Q: What does r2SCAN give for an O atom (bonded to 3 Ga and 1 Zn at 1.91 to 2.10 Å) in Ga-Zn-O in the amorphous phase (Ga:Zn at. ratio 2:1) (non-defective cell, melt-quench realization 3) (remark: such values missed their lab check; a learned potential made the glass; the sign means little, as η is near 1)?
A: The ¹⁷O quadrupole coupling constant (C_Q) is 2.73 MHz and the EFG asymmetry parameter η is 0.96.

Q: What does r2SCAN give for a Ga atom (bonded to 4 O; 3.69 Å from the defect) at an O vacancy (charge 0; the missing O was bonded to 3 Ga; nearest metals Ga at 1.4 Å, Ga at 1.7 Å, Ga at 2.8 Å, Ga at 3.1 Å and Ga at 3.3 Å) in In-Ga-O in the amorphous phase (In:Ga at. ratio 1:5) (remark: not checked against measurements; a learned potential made the glass; includes a lasting rearrangement of the glass; with the core hole its sign may differ)?
A: The initial-state contribution to the Ga 1s binding energy shift from the average over Ga atoms in the defect-free film is 0.03 eV and the ΔE_B(Ga 1s, initial state) with respect to the same site in the defect-free cell is -0.12 eV.

Task: estimate the optB88-vdW//rev-vdW-DF2 result for the bond scission step AlI3* → AlI2* + I* on the Al/Rh-terminated (110) facet of RhAl at an initial coverage of 11.9 F* per nm² (surface cell area 1.01 nm²) (remark: the same calculation in rev-vdW-DF2 missed its lab check on clean surfaces' barriers; the surface itself rearranges; the layer rearranges into a lower form than its reference; an adsorbed state may be short-lived; it may split as it lands; the layer has a lower arrangement that the search missed; the saddle has no imaginary mode on a rigid slab; counts from the reactant's rearranged layer; may include a further rebuilding of the surface).
Answer: barrier height from the adsorbed reactant to the transition state 0.08 eV

Q: What does r2SCAN on PBEsol geometries give for randomly placed V atoms on Rh sites in rhodium in Fm-3m (concentration of 2.9 per 100 host sites)?
A: The electronic density of states at the Fermi energy, N(E_F) is 1.1 states/(eV atom).

Q: What does PBE0-D3(BJ)//ωB97X-D3(BJ) give for the gas-phase dissociative electron attachment e⁻ + P(OH)(OiPr)2 → P(OH)(OiPr) + OiPr⁻ (remark: not checked against measurements)?
A: The minimum energy thermochemically required for the reaction at 0 K is 2.21 eV.

Task: estimate the HSE06 ΔSCF result for an O atom (bonded to 1 H at 0.98 Å and 2 Al at 1.84 to 1.90 Å; bonded to the added H; 1.7 Å into the amorphous Al2O3 from the interface) at W on In's site with added H (charge +3; spin moment 1 μB; at the interface) in a stack of In2O3(001) (bixbyite, Ia-3) with an amorphous Al2O3 overlayer (remark: atoms' shifts narrowly missed their lab check; one small model of the interface; the mean of any spin-split line; includes a wider rearrangement of the stack).
Answer: change in the same atom's O 1s binding energy on introducing the defect 3.01 eV

Task: estimate the r2SCAN with HSE06 band edges + a polaron self-interaction correction result for the point defect Li(Al) in Ga3AlP4 in P-43m (alloy with an ordered atomic arrangement) (remark: not converged with the cell's size; may be too deep).
Answer: (-/2-) double acceptor level above the valence band 0.73 eV and (-/2-) double acceptor level below the conduction band 1.56 eV

Q: What does optB88-vdW//rev-vdW-DF2 give for the step in which adsorbed AlH2 and adsorbed NiCl2 react to give adsorbed AlH2Cl and adsorbed NiCl on Al-terminated Ni2Al3(10-11) (remark: this method puts whole depositions too far uphill)?
A: The reaction energy E_rxn, non-interacting separate adsorbates is -0.20 eV.

Q: What does LAK ΔSCF on r2SCAN geometries give for an In atom (with a share of the trapped electrons; neighbours O at 2.14, 2.21, 2.22 and 2.32 Å; nearest metal In at 2.85 Å; 2.85 Å from the defect) at interstitial H (charge -1; as a hydroxyl; nearest metals Zn at 2.5 Å, In at 2.6 Å, In at 2.9 Å, In at 2.9 Å and In at 3.0 Å) in In-Zn-O in the amorphous phase (In:Zn at. ratio 5:1) (remark: not checked against measurements; a learned potential made the glass; it may ionize in a larger cell; metals trap two of the electrons, and in HSE06 such forms are almost never as stable as charge +1; without the cell's charged background, about 0.2 eV higher per unit of positive charge)?
A: The In 3d binding energy relative to the average for indium in the defect-free film is -0.29 eV.

Q: What does PBE0-D3(BJ)/SMD//B3LYP-D4 give for aqueous-phase Si–O bond scission in the SiO2 model cluster SiF3-OSi(OH)3 by H2O with the assistance of F⁻ (extra explicit waters: 3, etchant: 1 M, mechanism: associative) (remark: this method missed its lab check)?
A: The ΔG_RC relative to isolated reactants (T = 25 °C) is -1.0 kJ mol⁻¹, the ΔG for forming the first intermediate, an adduct, from the separate reactants at 25 °C is -29.4 kJ mol⁻¹, the G_rel(TS2) at 25 °C (Si–O bond making, isolated reactants = 0) is 6.9 kJ mol⁻¹, the Gibbs free energy change from the separated reactants to the second intermediate, an adduct, at 25 °C is -0.9 kJ mol⁻¹, the Gibbs free energy of TS3 (H transfer) relative to the separated reactants at 25 °C is 15.2 kJ mol⁻¹ and the ΔG(INT3, adduct) vs. separated reactants at 25 °C is 16.1 kJ mol⁻¹.

Task: estimate the r2SCAN result for an O atom (bonded to 2 In and 1 Ga at 1.79 to 2.25 Å) in amorphous In-Ga-Zn-O (In:Ga:Zn = 1:2:1) (non-defective cell, melt-quench realization 5) (remark: such values missed their lab check; a learned potential made the glass).
Answer: ¹⁷O quadrupole coupling constant (C_Q) 4.72 MHz and EFG asymmetry parameter η 0.79

Q: What does RPBE//r2SCAN+rVV10 give for the reaction CCTBA → CO* + C11H10Co2O5* (dissociative adsorption) on bare Ta(110) (1.23 nm² cell) (remark: not checked against measurements)?
A: The adsorption energy prior to reaction, negative for binding is -5.29 eV and the energy of the product relative to the separated reactants is -5.32 eV.